Computed values

* Mn$_3$Cr$_3$P$_2$ (C2): PBE net magnetic moment μ 0.00 Bohr magnetons per atom
* VTi$_2$S$_4$Se$_2$ (P3m1), (0001) biaxial strain, ε = -3%: HSE06 net magnetic moment μ 0.11 Bohr magnetons per atom
* Cd$_3$Fe$_8$Ba (I4$_1$/amd): PBE net magnetic moment μ 1.68 Bohr magnetons per atom
* MnZnCl2Br2 (C2/m): r2SCAN0 net magnetic moment μ 0.83 Bohr magnetons per atom